Q: What does r2SCAN+rVV10 give for Ru3In2Sb5 (I-43m, no. 217)?
A: The ρ_calc is 9.25 g/cm^3, the formation energy ΔE_cp relative to the most competing phases is 45 meV per atom and the cohesive energy is 4.17 eV per atom.

Task: estimate the r2SCAN+rVV10 result for Li17Mg5Pd7Ge7Te4 (R3m, no. 160).
Answer: ρ_calc 5.06 g/cm^3, formation energy ΔE_cp relative to the most competing phases 36 meV per atom, cohesive energy 3.35 eV per atom and total density of states (TDOS) at E_F 0.21 per eV per atom

Q: What does r2SCAN+rVV10 give for ZnSnN2 (P-4m2, no. 115)?
A: The ρ_calc is 6.61 g/cm^3, the formation energy ΔE_cp relative to the most competing phases is 9 meV per atom and the cohesive energy is 3.83 eV per atom.

Task: estimate the r2SCAN result for Ni3Be2Si2 (R3m, no. 160).
Answer: ρ_calc 5.64 g/cm^3, formation energy ΔE_cp relative to the most competing phases 15 meV per atom, cohesive energy 4.87 eV per atom and total density of states (TDOS) at E_F 0.32 per eV per atom

Q: What does r2SCAN give for Ba5Hg3 (P63/mcm, no. 193)?
A: The ρ_calc is 6.25 g/cm^3, the formation energy ΔE_cp relative to the most competing phases is 56 meV per atom, the cohesive energy is 1.86 eV per atom and the total density of states (TDOS) at E_F is 0.58 per eV per atom.

Q: What does r2SCAN give for SrB2O4 (Pccn, no. 56)?
A: The ρ_calc is 3.60 g/cm^3, the formation energy ΔE_cp relative to the most competing phases is 17 meV per atom and the cohesive energy is 6.52 eV per atom.

Q: What does r2SCAN+U give for Mn2Ti3GeO12 (Cmm2, no. 35)?
A: The ρ_calc is 4.84 g/cm^3.

Q: What does r2SCAN give for LiLa2Lu5Pd4 (P4/mmm, no. 123)?
A: The ρ_calc is 9.19 g/cm^3, the formation energy ΔE_cp relative to the most competing phases is 42 meV per atom, the cohesive energy is 4.55 eV per atom and the total density of states (TDOS) at E_F is 0.66 per eV per atom.

Task: estimate the revTPSS result for fluorite-type CoSi2 (Fm-3m).
Answer: ρ_calc 5.12 g/cm^3 and total density of states (TDOS) at E_F 0.33 per eV per atom
In experiments on it, the density is 4.9 g/cm³ (cubic, 298 K).

Q: What does r2SCAN give for RbNi2P2 (Cmcm, no. 63)?
A: The ρ_calc is 4.40 g/cm^3, the formation energy ΔE_cp relative to the most competing phases is -54 meV per atom, the cohesive energy is 3.96 eV per atom and the total density of states (TDOS) at E_F is 0.27 per eV per atom.

Q: What does r2SCAN give for ordered Hg0.75Cd0.25O (P-43m, no. 215)?
A: The ρ_calc is 9.25 g/cm^3, the formation energy ΔE_cp relative to the most competing phases is 154 meV per atom and the total density of states (TDOS) at E_F is 0.04 per eV per atom.

Task: estimate the r2SCAN+rVV10 result for ReO3F (P2/c, no. 13).
Answer: ρ_calc 6.22 g/cm^3, formation energy ΔE_cp relative to the most competing phases -10 meV per atom and cohesive energy 5.35 eV per atom

Task: estimate the r2SCAN result for RbNaMgBr2Cl2 (P21/c, no. 14).
Answer: ρ_calc 3.13 g/cm^3, formation energy ΔE_cp relative to the most competing phases 33 meV per atom and cohesive energy 3.25 eV per atom

Task: estimate the revTPSS result for Fe5Si3 (Cmmm, no. 65).
Answer: ρ_calc 7.33 g/cm^3 and total density of states (TDOS) at E_F 0.39 per eV per atom
Experimentally, Fe5Si3 (Mn5Si3 type, P63/mcm) has a density of 6.46 g/cm³.

Task: estimate the r2SCAN result for MoB4 (Immm, no. 71).
Answer: ρ_calc 5.44 g/cm^3, formation energy ΔE_cp relative to the most competing phases 96 meV per atom, cohesive energy 6.25 eV per atom and total density of states (TDOS) at E_F 0.07 per eV per atom
As measured, MoB4 (hexagonal) has a density of 6.18 g/cm³ (theoretical density from lattice).

Task: estimate the r2SCAN+rVV10 result for CuAu-ordered InGaP2 (P-4m2).
Answer: ρ_calc 4.51 g/cm^3 and cohesive energy 3.60 eV per atom

Task: estimate the r2SCAN result for Mg2InSbN4 (I-42m, no. 121).
Answer: ρ_calc 5.09 g/cm^3, formation energy ΔE_cp relative to the most competing phases 29 meV per atom and cohesive energy 3.86 eV per atom

Q: What does r2SCAN give for Cd2SnP2Se (I-4m2, no. 119)?
A: The ρ_calc is 5.05 g/cm^3, the formation energy ΔE_cp relative to the most competing phases is 23 meV per atom and the cohesive energy is 2.80 eV per atom.

Q: What does r2SCAN give for geikielite (MgTiO3) (R-3)?
A: The ρ_calc is 3.90 g/cm^3, the formation energy ΔE_cp relative to the most competing phases is -20 meV per atom and the cohesive energy is 6.22 eV per atom.
In the lab, it shows a density of 3.91 g/cm³ (hexagonal).

Q: What does r2SCAN give for Na4Ag3Al10Si4 (I4/mmm)?
A: The ρ_calc is 3.20 g/cm^3, the formation energy ΔE_cp relative to the most competing phases is 15 meV per atom and the total density of states (TDOS) at E_F is 0.16 per eV per atom.

Q: What does r2SCAN give for CaLaMg2Au3Te2 (P4/nmm)?
A: The ρ_calc is 7.97 g/cm^3, the formation energy ΔE_cp relative to the most competing phases is 77 meV per atom, the cohesive energy is 3.78 eV per atom and the total density of states (TDOS) at E_F is 0.26 per eV per atom.

Task: estimate the r2SCAN result for Ca2TaN3 (Cmc21).
Answer: ρ_calc 5.18 g/cm^3, formation energy ΔE_cp relative to the most competing phases -137 meV per atom and cohesive energy 5.89 eV per atom

Task: estimate the r2SCAN+rVV10 result for ordered Hg0.25Cd0.75Se (P-4m2, no. 115).
Answer: ρ_calc 6.21 g/cm^3, formation energy ΔE_cp relative to the most competing phases 9 meV per atom and cohesive energy 2.54 eV per atom

Task: estimate the r2SCAN result for MoRe2B6 (R-3m, no. 166).
Answer: ρ_calc 10.82 g/cm^3, formation energy ΔE_cp relative to the most competing phases 13 meV per atom, cohesive energy 6.87 eV per atom and total density of states (TDOS) at E_F 0.23 per eV per atom